Calculations on the (110) surface of HfTi2N3 (I4/mmm) (8.7 Å film) with DFT-PBE yield a specific surface energy of 1.3 J/m2.
With vdW-DF, we obtain for a (001)-oriented surface of N1 Ti1 (4.2 Å thick film) (remark: doubtful: it includes the strain energy of another functional's geometry) a specific surface energy of 1.3 J/m2.
Calculations on a (10-10)-oriented surface of Mg2 Sc1 (P63/mmc) (11.1 Å thick film) with DFT-PBEsol yield a specific surface energy of 0.9 J/m2.
With PBE+rVV10L, we obtain for a (001)-oriented surface of rock-salt BaSe (Fm-3m) (13.1 Å thick film) (remark: doubtful: it includes the strain energy of another functional's geometry) a specific surface energy of 0.4 J/m2.